Computed values

2-atom gold cluster adsorbed on the α-cristobalite SiO<sub>2</sub>(101) surface bearing 2.4 trimethylsiloxy and 2.4 OH groups per nm², most stable isomer lying flat on the surface | r²SCAN+rVV10 (remark: may include a change of the surface itself; an atom lies within the surface) | minimum Au-Au interatomic distance in the cluster: 2.48 Å | minimum distance to surface H atoms: 2.12 Å | cluster charge by Bader (QTAIM) partitioning: -0.06 e | Hirshfeld-partitioned net spin moment on the supported cluster: 0.0 Bohr magnetons | adhesion energy relative to the free cluster frozen in its supported geometry (positive = bound): 1.80 eV